{"compound": "non-crystalline SiO2 carrying 4.1 Si-CH3 terminations per nm² of surface", "system": "C atom (in a molecule with no bond to the surface; bonded to 3 H and C; one of 2 alike) of intact adsorbed Hf(MeCp)2Me(OMe), coverage 0.69 per nm²", "method": "r2SCAN ΔSCF on r2SCAN+rVV10 geometries", "remark": "not checked against measurements; one small patch, and a learned potential made the glass", "core-level C 1s binding-energy shift (relative to C bonded to 3 H and C in gaseous Hf(MeCp)2Me(OMe)) [eV]": -0.92, "initial-state part of the C 1s shift (relative to C bonded to 3 H and C in gaseous Hf(MeCp)2Me(OMe)) [eV]": -0.41, "final-state (screening) part of the C 1s shift (relative to C bonded to 3 H and C in gaseous Hf(MeCp)2Me(OMe)) [eV]": -0.51}